[DFT-r2SCAN] monoclinic ordered Ga0.5Al0.5As in Cm, +2% isotropic strain within the (001) plane: average electron effective mass = 0.11 m₀
[PBE+D3(BJ)] Cd2ZnI6 in P-3m1: average electron effective mass = 0.43 m₀
[DFT-PBEsol] rhombohedral AgO3Ta in R-3c, uniaxially strained by -1.5% along [0001]: average electron effective mass = 0.45 m₀
[mBJ] β-NaFeO2-type MgN2Si, under biaxial strain of +1.6% in the (001) plane, other dimensions fixed: average electron effective mass = 0.37 m₀
[PBEsol+U] monoclinic ordered Sn0.25Si0.75O2 in C2: average electron effective mass = 0.81 m₀
[DFT-PBEsol] HfS2Se6Sn3, ultrathin sheet (remark: doubtful: the gap is so narrow that the bands may be inverted): average electron effective mass = 0.37 m₀
[PBE+D3] BaO6BrCl in Cc, +1.6% biaxial strain in the (010) plane (remark: doubtful): average electron effective mass = 1.75 m₀
[AM05] orthorhombic K2O3Pb in Cmcm: average electron effective mass = 0.46 m₀
[PBE+D3] rhombohedral ClCs2F in R-3m: average electron effective mass = 0.42 m₀
[DFT (LDA)] cubic ordered GeHf0.5Ti0.5O3 in Fm-3m, at the lattice parameters of Sn2HfTiO6: average electron effective mass = 0.28 m₀
[DFT-PBEsol] beta-NaS in P63/mmc, +3% biaxial strain in the (11-20) plane: average electron effective mass = 0.43 m₀
[GFN1-xTB (tight binding)] 27R-CSi, under biaxial strain of +3% in the (0001) plane, other dimensions fixed: average electron effective mass = 0.61 m₀ [experimental value: unstrained CSi (alpha, wurtzite, P63mc): electron mass = 0.6 m_e (300 K)]
[DFT-PBE] SnSi4C5 in P3m1: average electron effective mass = 0.42 m₀
[DFT-PBE] orthorhombic In2N5Sc2Y in Immm, -0.8% isotropic strain within the (001) plane (remark: doubtful): average electron effective mass = 0.33 m₀
[DFT-PBEsol] tetragonal ordered CaZr0.5Ti0.5O3 in P4/mmm: average electron effective mass = 0.58 m₀
[WC] zinc blende SeZn: average electron effective mass = 0.09 m₀ [experimental value: electron mass = 0.16 m_e (cubic)]
[DFT-PBE] trigonal Li2O2Sn in P-3m1: average electron effective mass = 0.53 m₀
[r2SCAN+rVV10] tetragonal In2S4Zn in I-4: average electron effective mass = 0.21 m₀
[DFT-PBE] Hf2ZrTiO8 in P2: average electron effective mass = 0.96 m₀
[WC] trigonal CdMgS3Zn in P3m1: average electron effective mass = 0.18 m₀
[mBJ] monoclinic GeMgN4SiSn in Cm, -1% isotropic strain within the (001) plane: average electron effective mass = 0.69 m₀
[DFT (LDA)] orthorhombic O9Pb3SnTi2 in Cmmm: average electron effective mass = 1.10 m₀
[DFT-PBE] tetragonal CaGeLi2O4 in I-42m, -1% isotropic strain within the (001) plane: average electron effective mass = 0.48 m₀
[DFT-PBE] Pb3Zr2O7 in I4/mmm, at 6 GPa: average electron effective mass = 0.38 m₀
[GLLB-SC] Cl2InSe2Y, ultrathin sheet, at the lattice parameters of YInTe2Cl2: average electron effective mass = 0.60 m₀
[DFT (LDA)] ScIn3O6 in R3: average electron effective mass = 0.26 m₀
[LAK] scheelite-type GeHfO4, at a pressure of 5 GPa: average electron effective mass = 0.80 m₀
[DFT-PBEsol] tetragonal Bi2ClLaO4 in P4/mmm, at the lattice parameters of YBi2O4Cl: average electron effective mass = 0.25 m₀
[DFT (LDA)] orthorhombic KO6ScZr2 in Amm2: average electron effective mass = 1.55 m₀
[vdW-DF-cx] tetragonal Cl3K2Na in I4/mmm, -3% isotropic strain within the (001) plane: average electron effective mass = 0.45 m₀
[DFT (LDA)] monoclinic CdO4Sn3 in C2/m (remark: doubtful: it relaxed to a cell whose proportions differ from the given one's by over 8%): average electron effective mass = 0.61 m₀
[DFT-r2SCAN] orthorhombic ordered Ba0.5Sr0.5ZrO3 in Cmcm, -1.6% isotropic strain within the (001) plane: average electron effective mass = 0.58 m₀